Task: estimate the HSE06 result for SrCaB4C4 in I422, no. 97 (remark: doubtful: it includes the strain energy of another functional's geometry).
Answer: mixing enthalpy with respect to I4/mcm CaB2C2 and I4/mcm SrB2C2 11.56 meV per atom